| formula | space group | system | functional | remark | E_vac − EF [eV] |
|---|---|---|---|---|---|
| Ba4TiRu3O12 | R-3m | (10-11) surface, ending in Ba over O | r2SCAN | - | 3.05 |
| W₂Ga₅ | P4/mbm, No. 127 | (2 0 1) surface plane, top layer a half layer of Ga, then WGa | r2SCAN | - | 4.38 |
| SrCuF₆ | R-3m, No. 166 | (10-11) surface plane, top layer a half layer of F, then F | r2SCAN | The work function lies outside the usual range, so it may be wrong | 9.73 |
| Hf₃TiN₄ | R-3m, No. 166 | (10-11) surface plane, top layer N, then N, Hf and Hf | r2SCAN | - | 4.39 |
| Ta₂AuAl | I4/mmm, No. 139 | (1 1 2) surface plane, top layer Ta₂AuAl, then Ta₂AuAl | r2SCAN | - | 4.62 |
| Zr₆In₂N | Fm-3m, No. 225 | (1 0 0) surface plane, top layer Zr₂In₂, then Zr₄N | r2SCAN | - | 3.55 |
| LaNiRuB₂ | I-4m2, No. 119 | (0 0 1) surface plane, top layer B, then NiRu | r2SCAN | - | 5.38 |
| LaAgIn2 | Cmcm | (001) surface, ending in half a plane of In over In | r2SCAN | - | 4.24 |
| Sc6GeTe3Se2 | C2/m | (131) surface, ending in Sc over Sc4GeTe3Se2 | r2SCAN | - | 3.38 |
| Heusler Fe₂TiSn | Fm-3m, No. 225 | (1 0 0) surface plane, top layer TiSn, then 2 Fe | r2SCAN | - | 3.96 |
| Y₅Mg₁₃Cu₅ | Cmcm, No. 63 | (0 1 0) surface plane, top layer 2 Mg, then 2 Mg and 2 Mg | r2SCAN | - | 3.43 |
| Ba₂SrSnO | Imma, No. 74 | (0 1 1) surface plane, top layer a half layer of O, then 2 Ba | r²SCAN+rVV10 | - | 2.49 |
| A15 Nb₃Ga | Pm-3n, No. 223 | (1 0 0) surface plane, top layer Nb₂Ga, then Nb | r2SCAN | - | 4.14 |
| YbAg₂ | I4/mmm, No. 139 | (1 0 1) surface plane, top layer Ag, then Yb | r2SCAN | - | 3.84 |
| Ni₃Al₇ | Im-3m, No. 229 | (1 0 0) surface plane, top layer a half layer of Al, then NiAl₄ | r2SCAN | - | 4.20 |
| Tl₂PdSe₂ | Pbam, No. 55 | (1 0 0) surface plane, top layer Se, then Tl | r²SCAN+rVV10 | - | 4.29 |
| Nb2S3 | P21/m | (20-1) surface, ending in S over half a plane of S, half a plane of Nb and 2 Nb | r2SCAN | - | 5.07 |
| Sc₂Cr₃Si₄ | P4₁2₁2, No. 92 | (0 0 1) surface plane, top layer Sc, then Si | r2SCAN | - | 3.81 |
| YRh₃O₆ | Cmmm, No. 65 | (1 1 0) surface plane, top layer 0.5 O (out of 2 O), then O, 2 Rh, O, 2 O and YRh | r2SCAN | - | 4.99 |
| CaPtP | Pmc2₁, No. 26 | (1 0 2) surface plane, top layer P, then CaP | r2SCAN | - | 3.83 |
| Sc₂FeZnC | P4/mmm, No. 123 | (0 0 1) surface plane, top layer Sc₂C, then FeZn | r2SCAN | - | 3.43 |
| ScRh₂Ge | I4/mmm, No. 139 | (1 1 2) surface plane, top layer ScRh₂Ge, then ScRh₂Ge | r2SCAN | - | 4.03 |
| MnFeAl₂ | I4/mmm, No. 139 | (1 1 2) surface plane, top layer MnFeAl₂, then MnFeAl₂ | r2SCAN | - | 4.62 |
| Ruddlesden–Popper Sr₄Ru₃O₁₀ | Cmce, No. 64 | (1 0 0) surface plane, top layer O, then Sr | r2SCAN | - | 2.00 |